First-principles data

MnZnSe2 in P-4m2 by LDA (VWN) (remark: not the ground state) → net magnetic moment μ 1.25 μB per atom
YCuMnGe2 in I-4m2, +1.5% uniaxial strain along [110], other dimensions held by HISS → net magnetic moment μ 0.82 μB per atom
GdSbO4 in P2/c by DFT (PBEsol) → net magnetic moment μ 1.17 μB per atom
MgFe2O3 in Immm, #71 by DFT-LDA → net magnetic moment μ 1.33 μB per atom
LaOsH6 in R-3m, on the lattice of ThOsH6 by SCAN+rVV10 → net magnetic moment μ 0.12 μB per atom
VS2 (vanadium(IV) sulfide) in R-3m, #166, +0.8% equibiaxial strain in (0001) by r2SCAN+D3(BJ) → net magnetic moment μ 0.29 μB per atom
1T-vanadium(IV) selenide, +1.6% equibiaxial strain in (0001) by MN15-L → net magnetic moment μ 0.34 μB per atom
Ba2LaRuO6 in R-3, #148, +2% uniaxial strain parallel to [11-20] by DFT (PBEsol) (remark: not the ground state) → net magnetic moment μ 0.30 μB per atom
HfCo3 in Pm-3m, #221, at the lattice parameters of HfIr3 by DFT-LDA → net magnetic moment μ 0.69 μB per atom; vs observed: unstrained HfCo3 (C15, Fd-3m): saturation moment per atom 0.09 μB
FeAu in P4/nmm, #129 by WC → net magnetic moment μ 1.33 μB per atom
MnCo in Pmmn, on the lattice of MnIr by DFT (PBEsol) → net magnetic moment μ 0.43 μB per atom
Mn2Fe3 in Fmmm, #69, 12 GPa by r2SCAN meta-GGA → net magnetic moment μ 1.81 μB per atom
CsKMnF2Cl4 in I-4m2 by DD-r2SCANH → net magnetic moment μ 0.33 μB per atom
Ca2IrNi in R3m, #160 by HSE06+D3(BJ) → net magnetic moment μ 0.05 μB per atom
Ni6FeSb in Cmmm, #65 by PBEsol+SOC → net magnetic moment μ 0.51 μB per atom
CoAuCu in P3m1, #156, +2% equibiaxial strain in (11-20) by HISS → net magnetic moment μ 0.67 μB per atom
TiVTaS6 in P3m1, #156, at the lattice parameters of TiSnTaS6 by DFT-LDA → net magnetic moment μ 0.12 μB per atom
DyIrSi3 in I4mm, +1% uniaxial strain along [100] by PBEsol+SOC → net magnetic moment μ 0.90 μB per atom
FePt2Ni in P4/mmm, #123, uniaxial [001] strain of -2.25%, laterally clamped by HSEsol → net magnetic moment μ 1.41 μB per atom
CrAl3 in I4/mmm, #139 by r2SCAN+rVV10 (remark: not the ground state) → net magnetic moment μ 0.52 μB per atom
AuRh in P-6m2, #187, at the lattice parameters of IrRh by DFT (PBEsol) → net magnetic moment μ 0.16 μB per atom
PrCoCuB2 in F222, #22 by PBEsol+SOC → net magnetic moment μ 0.46 μB per atom
CaMnTe2O8 in C2/m, #12 by r2SCAN+SOC → net magnetic moment μ 0.25 μB per atom
Li2MoOF5 in Cm, #8 by AM05 → net magnetic moment μ 0.11 μB per atom
Co2AuIn in P4/mmm, #123 by DFT (PBEsol) → net magnetic moment μ 0.50 μB per atom
HfV2S4Se2 in P-3m1, #164, at the lattice parameters of HfZr2S4Se2 by DFT-LDA → net magnetic moment μ 0.25 μB per atom
WFeIrRh in I-4m2, #119 by rMGGAC → net magnetic moment μ 0.72 μB per atom
MnHfF6 in Fm-3m, #225 by r2SCAN meta-GGA → net magnetic moment μ 0.62 μB per atom
ordered Mo0.75W0.25O2 in Pm-3m, #221 by DFT (PBEsol) (remark: doubtful: the cells may be in different spin or electronic states, so their differences needn't come from the stated change) → net magnetic moment μ 0.34 μB per atom
Co2GeS4 in I-42m, #121 by r2SCAN0 (remark: doubtful: it relaxed to a cell whose proportions differ from the given one's by over 8%) → net magnetic moment μ 0.00 μB per atom
MnPtF6 in R-3, #148 by HISS → net magnetic moment μ 0.00 μB per atom
TaFe2Ni in P4/mmm, #123, 2.5 GPa by WC → net magnetic moment μ 0.67 μB per atom